Relaxed structures from a DFT study of Cu on Zn's site at the perfect screw dislocation in ZnSe (F-43m)

They can include metastable forms and reference structures, such as a clean host or a free molecule. Learned potentials proposed many of the starting structures, and made any amorphous part.

The defect in the dipole's cell (CuSe288Zn287, charge -1), relaxed in r2SCAN:
576
Lattice="21.2817 -19.6264 2.0022 20.5827 19.6264 -2.0039 0 0 16.0278" pbc="T T T"
Zn 30.055 10.233 -0.956
Se 13.793 9.34 -0.815
Zn 13.814 6.888 -0.692
Se 27.726 9.467 -0.743
Se 16.105 12.605 -0.658
Se 20.756 9.394 -0.564
Zn 16.12 10.151 -0.64
Zn 23.06 10.23 -0.585
Zn 25.366 13.517 -0.623
Se 18.461 6.096 -0.52
Se 25.415 6.185 -0.54
Zn 20.767 6.947 -0.484
Se 23.06 12.687 -0.543
Zn 18.416 13.434 -0.531
Zn 25.416 3.746 -0.36
Se 18.389 15.893 -0.409
Zn 20.684 16.737 -0.363
Se 23.138 2.873 -0.274
Zn 18.486 3.65 -0.337
Se 20.602 19.191 -0.099
Se 20.955 -0.431 0.06
Se 27.823 -0.378 0.15
Zn 16.347 0.352 0.056
Zn 23.23 0.438 0.056
Se 14.086 -0.511 0.154
Zn 21.035 -2.876 0.326
Se 5.659 2.92 0.311
Se 25.707 -3.644 0.427
Zn 35.911 3.582 0.439
Zn 14.105 -2.929 0.537
Zn 28.037 -2.854 0.537
Se 33.61 2.724 0.649
Zn 7.93 3.798 0.587
Se 7.962 6.225 0.715
Se 30.401 -6.938 0.803
Zn 11.8 -6.17 0.909
Se 11.8 -3.733 0.934
Zn 31.239 6.938 0.908
Se 32.733 -3.734 1.029
Se 10.294 9.393 0.952
Se 31.227 9.393 1.012
Zn 32.743 -6.174 1.058
Zn 10.313 6.939 1.059
Se 9.467 -6.938 1.162
Zn 12.631 10.168 1.164
Se 12.68 2.727 1.315
Se 14.972 6.052 1.343
Se 28.895 6.226 1.252
Zn 26.544 10.272 1.281
Zn 14.949 13.409 1.347
Zn 7.097 -2.859 1.431
Zn 35.043 -2.938 1.427
Zn 28.86 3.8 1.382
Se 17.279 9.351 1.374
Se 24.243 9.441 1.407
Se 26.553 12.726 1.356
Se 4.771 -3.647 1.539
Zn 14.984 3.591 1.527
Se 21.939 6.138 1.527
Zn 17.288 6.903 1.471
Zn 24.231 6.996 1.463
Zn 19.611 10.168 1.477
Se 19.576 12.635 1.466
Zn 21.876 13.47 1.483
Se 21.86 15.934 1.619
Se 19.672 2.833 1.699
Se 26.592 2.921 1.658
Zn 21.96 3.701 1.707
Se 35.015 -0.514 1.804
Se 6.887 -0.379 1.822
Zn 37.277 0.343 1.905
Zn 2.294 0.431 1.911
Zn 19.789 0.399 2.037
Se 17.516 -0.472 2.082
Se 24.395 -0.395 2.094
Zn 12.79 0.291 2.061
Zn 26.65 0.502 2.102
Se 20.019 -16.797 2.271
Zn 22.308 -15.938 2.261
Zn 8.989 0.634 2.256
Zn 4.483 3.742 2.327
Se 22.286 -13.487 2.443
Se 22.213 -3.686 2.351
Zn 17.567 -2.914 2.362
Zn 24.517 -2.845 2.397
Se 37.12 2.78 2.388
Zn 17.626 -12.736 2.51
Zn 24.587 -12.637 2.504
Zn 19.931 -9.436 2.533
Se 19.929 -6.982 2.509
Zn 22.235 -6.138 2.496
Se 15.275 -3.762 2.532
Se 15.317 -13.576 2.628
Se 17.624 -10.28 2.604
Se 24.589 -10.186 2.561
Se 26.905 -6.899 2.613
Zn 15.282 -6.204 2.635
Se 29.239 -3.632 2.599
Se 9.139 3.006 2.614
Zn 26.902 -9.351 2.686
Se 31.711 -0.454 2.747
Zn 32.455 3.627 2.75
Zn 12.972 -9.454 2.81
Zn 29.237 -6.096 2.769
Se 12.967 -7.006 2.883
Se 32.409 6.087 2.864
Zn 10.647 -2.854 2.966
Zn 31.587 -2.855 3.006
Se 33.904 -7.008 3.089
Se 11.476 6.086 3.108
Zn 30.05 10.233 3.053
Zn 8.294 -6.097 3.205
Se 10.782 -0.454 3.217
Zn 11.526 3.63 3.223
Se 13.788 9.339 3.188
Zn 13.81 6.889 3.316
Zn 27.707 7.026 3.276
Se 27.721 9.469 3.267
Se 16.113 12.598 3.349
Se 36.208 -3.767 3.437
Se 8.305 -3.632 3.374
Se 30.073 3.007 3.36
Zn 16.128 10.133 3.399
Zn 23.015 10.215 3.415
Zn 25.354 13.513 3.385
Se 18.463 6.1 3.49
Se 25.409 6.189 3.469
Zn 20.762 6.997 3.515
Se 20.737 9.411 3.481
Se 23.057 12.683 3.469
Zn 18.434 13.426 3.507
Zn 3.576 -2.856 3.578
Zn 38.502 -2.924 3.61
Se 16.192 2.782 3.582
Zn 25.412 3.752 3.647
Se 18.388 15.897 3.596
Zn 20.68 16.738 3.646
Zn 29.927 0.633 3.724
Se 23.135 2.878 3.734
Zn 18.484 3.661 3.669
Se 38.445 -0.472 3.885
Se 3.459 -0.398 3.882
Zn 33.724 0.283 3.902
Zn 40.719 0.386 3.934
Zn 5.713 0.496 3.875
Se 20.603 19.195 3.908
Se 20.954 -0.431 4.067
Zn 16.347 0.353 4.062
Zn 23.228 0.443 4.064
Se 23.484 -16.752 4.244
Se 14.085 -0.512 4.161
Se 27.823 -0.377 4.155
Zn 18.83 -15.989 4.307
Zn 21.035 -2.875 4.333
Se 5.658 2.92 4.318
Se 18.74 -3.729 4.376
Se 25.707 -3.644 4.433
Zn 35.911 3.582 4.446
Se 18.807 -13.534 4.492
Se 25.76 -13.441 4.509
Zn 21.109 -12.686 4.457
Se 21.106 -10.233 4.532
Se 23.413 -6.935 4.512
Zn 18.757 -6.177 4.511
Zn 14.105 -2.929 4.544
Zn 28.037 -2.854 4.544
Zn 16.454 -9.468 4.622
Zn 23.414 -9.388 4.557
Se 16.452 -7.018 4.628
Zn 25.726 -6.101 4.593
Zn 7.929 3.797 4.593
Zn 14.153 -12.742 4.665
Zn 28.066 -12.603 4.7
Se 28.071 -10.159 4.709
Se 33.61 2.724 4.656
Se 7.961 6.225 4.722
Se 14.139 -10.287 4.785
Se 30.402 -6.939 4.81
Zn 30.41 -9.394 4.924
Zn 11.799 -6.17 4.917
Se 11.8 -3.733 4.942
Zn 31.238 6.938 4.915
Se 32.734 -3.735 5.036
Se 10.293 9.392 4.961
Se 31.227 9.393 5.019
Zn 32.745 -6.176 5.065
Zn 10.313 6.938 5.065
Se 9.466 -6.938 5.169
Zn 12.634 10.165 5.167
Se 12.676 2.723 5.321
Se 14.967 6.046 5.347
Se 28.894 6.226 5.258
Zn 26.53 10.271 5.29
Zn 14.954 13.407 5.341
Zn 7.096 -2.86 5.438
Zn 35.046 -2.939 5.435
Zn 28.859 3.8 5.388
Se 17.314 9.359 5.371
Se 24.229 9.446 5.415
Cu 19.578 10.188 5.444
Se 26.551 12.726 5.362
Se 4.772 -3.647 5.546
Zn 14.981 3.591 5.53
Se 21.93 6.148 5.533
Zn 17.274 6.944 5.462
Zn 24.22 7.003 5.472
Se 19.581 12.598 5.466
Zn 21.833 13.47 5.479
Se 21.865 15.941 5.625
Se 19.672 2.835 5.704
Se 26.591 2.922 5.663
Zn 21.957 3.713 5.714
Se 35.016 -0.514 5.811
Se 6.888 -0.379 5.828
Zn 37.279 0.342 5.913
Zn 2.294 0.432 5.918
Zn 19.789 0.402 6.043
Se 17.516 -0.471 6.088
Se 24.395 -0.395 6.1
Zn 12.788 0.29 6.068
Zn 26.65 0.502 6.108
Se 20.019 -16.795 6.278
Zn 22.308 -15.936 6.268
Zn 8.99 0.634 6.263
Zn 4.483 3.743 6.334
Se 22.286 -13.486 6.45
Se 22.214 -3.685 6.357
Zn 17.567 -2.913 6.369
Zn 24.517 -2.844 6.403
Se 37.121 2.78 6.395
Zn 17.626 -12.736 6.517
Zn 24.587 -12.636 6.511
Zn 19.931 -9.436 6.54
Se 19.93 -6.982 6.516
Zn 22.235 -6.138 6.503
Se 15.275 -3.762 6.539
Se 15.317 -13.576 6.635
Se 17.624 -10.28 6.611
Se 24.589 -10.185 6.568
Se 26.905 -6.898 6.62
Zn 15.282 -6.204 6.641
Se 29.239 -3.632 6.605
Se 9.14 3.007 6.622
Zn 26.902 -9.351 6.693
Zn 12.972 -9.454 6.817
Zn 29.238 -6.096 6.775
Se 31.712 -0.455 6.755
Zn 32.455 3.626 6.756
Se 12.967 -7.007 6.889
Se 32.409 6.086 6.87
Zn 10.646 -2.854 6.974
Zn 31.588 -2.856 7.011
Se 33.905 -7.01 7.096
Se 11.476 6.087 7.115
Zn 30.05 10.233 7.058
Zn 8.291 -6.098 7.211
Se 10.781 -0.455 7.226
Zn 11.526 3.631 7.228
Se 13.787 9.34 7.199
Zn 13.811 6.891 7.312
Zn 27.707 7.026 7.282
Se 27.721 9.468 7.27
Zn 16.132 10.139 7.318
Se 36.211 -3.768 7.444
Se 8.305 -3.633 7.381
Se 30.073 3.006 7.366
Se 20.735 9.406 7.413
Zn 23.014 10.216 7.431
Se 16.112 12.601 7.354
Zn 18.437 13.432 7.425
Zn 25.354 13.515 7.387
Se 18.464 6.101 7.483
Se 25.409 6.189 7.473
Zn 20.765 6.994 7.53
Se 23.056 12.684 7.462
Zn 3.576 -2.852 7.583
Zn 38.507 -2.925 7.613
Se 16.193 2.783 7.588
Se 18.389 15.897 7.608
Zn 20.682 16.74 7.642
Zn 29.928 0.633 7.732
Se 23.135 2.877 7.738
Zn 18.484 3.663 7.672
Zn 25.412 3.751 7.653
Se 38.446 -0.473 7.894
Se 3.462 -0.394 7.889
Zn 33.725 0.283 7.908
Zn 40.72 0.387 7.94
Zn 5.716 0.499 7.882
Se 20.604 19.195 7.915
Se 20.954 -0.43 8.074
Zn 16.347 0.354 8.068
Zn 23.229 0.442 8.069
Se 14.086 -0.511 8.168
Se 27.823 -0.378 8.161
Se 23.484 -16.75 8.251
Zn 18.831 -15.988 8.314
Zn 21.035 -2.875 8.34
Se 5.66 2.922 8.325
Se 18.74 -3.728 8.383
Se 25.707 -3.644 8.44
Se 18.807 -13.534 8.499
Se 25.76 -13.44 8.516
Zn 21.11 -12.686 8.464
Se 21.107 -10.232 8.539
Se 23.413 -6.934 8.519
Zn 18.757 -6.177 8.517
Zn 28.037 -2.854 8.55
Zn 35.912 3.582 8.453
Zn 16.454 -9.468 8.629
Zn 23.414 -9.388 8.564
Se 16.453 -7.018 8.634
Zn 25.726 -6.101 8.599
Zn 14.105 -2.929 8.551
Zn 7.93 3.799 8.6
Zn 14.153 -12.742 8.672
Zn 28.066 -12.603 8.707
Se 28.071 -10.159 8.717
Se 33.61 2.724 8.663
Se 7.962 6.226 8.729
Se 14.139 -10.287 8.792
Se 30.401 -6.938 8.817
Zn 30.41 -9.394 8.93
Zn 11.799 -6.17 8.923
Se 11.8 -3.733 8.948
Zn 31.239 6.938 8.921
Se 32.734 -3.735 9.043
Se 10.293 9.394 8.969
Se 31.227 9.393 9.025
Zn 32.744 -6.175 9.068
Zn 10.313 6.94 9.071
Se 9.466 -6.938 9.175
Zn 12.631 10.17 9.17
Se 12.68 2.728 9.328
Se 28.895 6.225 9.264
Zn 26.544 10.273 9.296
Zn 14.949 13.411 9.336
Zn 7.096 -2.859 9.444
Zn 35.046 -2.938 9.437
Zn 28.86 3.799 9.395
Se 14.973 6.054 9.352
Se 17.281 9.353 9.372
Se 24.243 9.442 9.421
Zn 19.612 10.171 9.41
Se 26.553 12.728 9.367
Zn 14.985 3.593 9.535
Se 21.94 6.137 9.541
Zn 17.29 6.905 9.459
Zn 24.232 6.996 9.48
Se 19.576 12.638 9.464
Zn 21.877 13.472 9.472
Se 4.773 -3.647 9.552
Se 21.861 15.936 9.628
Se 19.672 2.834 9.709
Se 26.592 2.92 9.669
Zn 21.961 3.7 9.722
Se 35.016 -0.514 9.818
Se 6.89 -0.378 9.835
Zn 37.279 0.342 9.919
Zn 2.295 0.433 9.923
Zn 19.79 0.399 10.05
Se 17.516 -0.471 10.095
Se 24.395 -0.396 10.106
Zn 12.791 0.292 10.074
Zn 26.651 0.501 10.115
Se 20.019 -16.794 10.286
Zn 22.308 -15.936 10.276
Zn 8.992 0.635 10.266
Zn 4.484 3.744 10.341
Se 22.214 -3.685 10.364
Zn 17.567 -2.914 10.376
Zn 24.517 -2.845 10.41
Se 37.121 2.78 10.403
Se 22.286 -13.485 10.457
Zn 17.626 -12.736 10.524
Zn 24.587 -12.636 10.519
Zn 19.931 -9.436 10.547
Se 19.93 -6.982 10.523
Zn 22.235 -6.138 10.51
Se 15.275 -3.762 10.546
Se 15.317 -13.577 10.642
Se 17.624 -10.28 10.618
Se 24.588 -10.185 10.575
Se 26.905 -6.898 10.626
Zn 15.282 -6.204 10.648
Se 29.239 -3.632 10.612
Se 9.142 3.008 10.628
Zn 26.902 -9.351 10.7
Zn 12.972 -9.454 10.823
Zn 29.237 -6.096 10.782
Se 31.712 -0.455 10.762
Zn 32.455 3.626 10.763
Se 12.968 -7.007 10.896
Se 32.41 6.086 10.877
Zn 10.648 -2.852 10.98
Zn 31.587 -2.856 11.017
Se 33.902 -7.007 11.103
Se 11.48 6.089 11.122
Zn 30.055 10.233 11.065
Zn 8.294 -6.096 11.217
Se 10.783 -0.453 11.231
Zn 11.528 3.631 11.235
Se 13.793 9.341 11.205
Zn 13.814 6.889 11.322
Zn 27.714 7.025 11.289
Se 27.726 9.467 11.279
Se 8.306 -3.631 11.388
Se 30.074 3.005 11.373
Zn 16.12 10.153 11.356
Zn 23.061 10.231 11.429
Se 16.105 12.606 11.361
Zn 25.367 13.518 11.394
Se 36.208 -3.766 11.452
Se 18.461 6.097 11.495
Se 25.415 6.185 11.481
Zn 20.767 6.947 11.53
Se 20.758 9.394 11.458
Se 23.06 12.689 11.473
Zn 18.417 13.436 11.465
Zn 3.577 -2.854 11.587
Zn 38.503 -2.923 11.616
Se 16.192 2.783 11.595
Se 18.389 15.893 11.611
Zn 29.93 0.631 11.743
Se 23.138 2.873 11.748
Zn 18.487 3.65 11.68
Zn 25.416 3.746 11.661
Zn 20.684 16.737 11.651
Se 38.446 -0.473 11.902
Se 3.461 -0.397 11.895
Zn 33.725 0.283 11.914
Zn 40.72 0.387 11.946
Zn 5.715 0.497 11.888
Se 20.603 19.191 11.921
Se 20.955 -0.431 12.081
Zn 16.348 0.353 12.075
Zn 23.23 0.438 12.078
Se 14.086 -0.51 12.175
Se 27.824 -0.379 12.169
Se 23.485 -16.75 12.258
Zn 18.831 -15.989 12.321
Zn 21.035 -2.876 12.347
Se 5.66 2.92 12.332
Se 18.74 -3.728 12.39
Se 25.707 -3.644 12.447
Se 18.807 -13.534 12.506
Se 25.761 -13.439 12.523
Zn 21.109 -12.686 12.471
Se 21.106 -10.233 12.546
Se 23.413 -6.935 12.526
Zn 18.757 -6.177 12.524
Zn 35.912 3.581 12.46
Zn 16.455 -9.468 12.636
Zn 23.413 -9.388 12.571
Se 16.453 -7.018 12.641
Zn 25.726 -6.102 12.606
Zn 14.106 -2.928 12.558
Zn 28.037 -2.855 12.557
Zn 7.931 3.798 12.607
Zn 14.154 -12.742 12.679
Zn 28.066 -12.602 12.715
Se 28.071 -10.158 12.724
Se 33.61 2.724 12.67
Se 7.964 6.226 12.736
Se 14.14 -10.287 12.798
Se 30.4 -6.938 12.825
Zn 30.409 -9.393 12.938
Zn 11.8 -6.17 12.93
Zn 31.241 6.938 12.928
Se 11.801 -3.732 12.955
Se 10.296 9.394 12.975
Se 31.23 9.392 13.032
Zn 32.742 -6.173 13.076
Se 32.732 -3.734 13.05
Zn 10.315 6.939 13.079
Se 9.467 -6.938 13.182
Zn 12.634 10.17 13.181
Se 12.68 2.728 13.336
Se 28.897 6.224 13.272
Zn 26.548 10.273 13.303
Zn 35.043 -2.937 13.445
Zn 28.862 3.798 13.402
Se 14.972 6.053 13.362
Se 17.275 9.349 13.387
Se 24.242 9.44 13.428
Se 26.553 12.727 13.375
Zn 14.943 13.414 13.355
Zn 7.098 -2.858 13.451
Zn 14.985 3.589 13.545
Se 21.94 6.139 13.548
Zn 17.287 6.896 13.48
Zn 24.237 6.992 13.485
Zn 19.589 10.185 13.456
Se 19.577 12.642 13.479
Zn 21.883 13.476 13.492
Se 4.772 -3.646 13.558
Se 21.861 15.936 13.637
Se 19.672 2.834 13.718
Se 26.594 2.919 13.677
Zn 21.962 3.696 13.729
Se 35.015 -0.514 13.825
Se 6.889 -0.378 13.842
Zn 37.278 0.342 13.927
Zn 2.294 0.431 13.93
Se 17.517 -0.471 14.103
Se 24.396 -0.397 14.114
Zn 12.791 0.291 14.082
Zn 19.79 0.397 14.058
Zn 26.652 0.499 14.123
Se 20.019 -16.795 14.293
Zn 22.308 -15.937 14.282
Zn 8.991 0.635 14.276
Zn 4.483 3.742 14.348
Se 22.214 -3.686 14.371
Zn 17.567 -2.914 14.383
Zn 24.517 -2.846 14.417
Se 37.12 2.78 14.41
Se 22.286 -13.486 14.464
Zn 17.626 -12.736 14.531
Zn 24.587 -12.636 14.526
Se 19.929 -6.983 14.53
Zn 22.235 -6.138 14.517
Se 15.317 -13.577 14.649
Se 17.624 -10.28 14.625
Se 24.588 -10.185 14.582
Zn 19.931 -9.436 14.554
Se 26.904 -6.898 14.634
Se 15.276 -3.762 14.553
Se 29.238 -3.632 14.62
Se 9.142 3.008 14.636
Zn 26.901 -9.351 14.707
Zn 15.283 -6.204 14.655
Zn 12.974 -9.454 14.83
Zn 29.237 -6.095 14.79
Se 31.71 -0.454 14.767
Zn 32.456 3.627 14.77
Se 12.968 -7.006 14.903
Se 32.41 6.086 14.885
Zn 10.648 -2.853 14.987
Zn 31.586 -2.855 15.026
Se 33.902 -7.007 15.11
Se 11.48 6.088 15.13
Zn 8.296 -6.097 15.225
Se 10.783 -0.454 15.238
Zn 11.528 3.631 15.244
Zn 27.713 7.024 15.296
Se 8.305 -3.632 15.395
Se 30.074 3.007 15.382
Se 36.208 -3.766 15.458
Zn 3.579 -2.854 15.596
Zn 38.503 -2.926 15.627
Se 16.192 2.783 15.604
Zn 29.928 0.633 15.749
Se 38.446 -0.476 15.908
Se 3.46 -0.398 15.902
Zn 33.723 0.283 15.922
Zn 5.714 0.496 15.896
Zn 40.72 0.385 15.954
Se 23.484 -16.752 16.264
Zn 18.83 -15.989 16.328
Se 18.74 -3.729 16.397
Se 18.807 -13.534 16.513
Se 25.761 -13.44 16.53
Zn 21.109 -12.686 16.478
Se 23.412 -6.935 16.533
Zn 18.757 -6.178 16.531
Se 21.106 -10.233 16.553
Zn 16.455 -9.468 16.643
Zn 23.413 -9.388 16.578
Se 16.453 -7.018 16.648
Zn 25.725 -6.102 16.614
Zn 14.154 -12.742 16.686
Zn 28.066 -12.603 16.721
Se 28.071 -10.159 16.73
Se 14.14 -10.286 16.806
Zn 30.41 -9.393 16.945
